According to PBEsol on r²SCAN geometries, Cd on Ti's site in Ti2AlN (P63/mmc) (remark: not checked against measurements) has a solution energy (against bulk Cd and bulk Ti) of 3.61 eV. According to r²SCAN+rVV10, a lone Co adatom on the Pt-alloyed Mo(110) surface, with Pt in 25% of top-layer sites (remark: not checked against measurements; functionals disagree on its spin; the added element's arrangement is assumed) has a hopping diffusion barrier in the easiest direction of 0.652 eV and a barrier for exchange with a surface atom of 0.913 eV. According to r2SCAN, an O atom (bonded to 2 Ga and 1 Zn; 2.82 Å from the defect) at an O vacancy (charge +2; the missing O was bonded to 2 Ga and 1 Zn; nearest metals Ga at 2.3 Å, Ga at 2.5 Å, Ga at 2.6 Å, Zn at 3.1 Å and Ga at 3.4 Å) in non-crystalline Ga-Zn oxide of metal composition Ga:Zn = 2:1 (remark: not checked against measurements; a learned potential made the glass; without the cell's charged background, about 0.2 eV higher per unit of positive charge; with the core hole its sign may differ) has an initial-state O 1s binding-energy shift (relative to its element's mean in the defect-free film) of 0.37 eV and an initial-state O 1s binding-energy shift (relative to the same atom without the defect) of 0.17 eV. According to HSE06-D3(BJ)//r²SCAN+rVV10, the reaction Cl* + H* → HCl(g) (recombinative desorption) at two neighbouring top atoms (Ge-Cl and Sn-H) on otherwise H-terminated Ge(111) (periodic surface cell, 1.25 nm²) (remark: not checked against measurements) has a reaction energy (to the separated products) of 2.01 eV. According to r2SCAN, the vacancy-B pair (V_Si–B_C) in 4H-SiC (P6_3mc) (at the h site of C and the k site of Si, spin moment 1 μB in charge state -2 and 0 μB in charge state -3) (remark: the same atoms are lower as another defect; such barriers missed their lab check, and real ones can be far lower) has a classical capture barrier from the configuration-coordinate curves (electron capture at charge -2) of 0.00 eV and a Marcus capture barrier (electron capture at charge -2) of 0.00 eV. At the r2SCAN level, Nb at the Σ13 (31-40)[0001] symmetric tilt grain boundary in hcp Ru (one solute atom per 0.83 nm²) (remark: this method missed its lab check) shows a segregation energy from a substitutional site in bulk Ru (negative if bound) (most stable site) of -1.01 eV. According to r2SCAN, the 24 Ga atoms in amorphous In-Ga-Zn-O (In:Ga:Zn = 3:2:1) (defect-free quenched configuration #8) (remark: not checked against measurements; a learned potential made the glass) has a standard deviation over atoms of the initial-state Ga 1s shift of 0.23 eV, a lowest initial-state Ga 1s binding-energy shift (relative to their mean) of -0.39 eV and a highest initial-state Ga 1s binding-energy shift (relative to their mean) of 0.46 eV. At the r2SCAN level, a recoiling N atom in Si2N2O (sinoite structure, axes c < b < a, bonded to 3 Si, 200-atom cell at 0 K, kicked about 3° off [100], 59° from pointing at a bonded neighbour, on a line that passes 1.1 Å from the O atom 2.5 Å ahead, one trajectory after a recoil of 18.8 eV) (remark: not checked against measurements) shows a potential energy over the perfect crystal's (at the trajectory's highest frame) of 15.36 eV.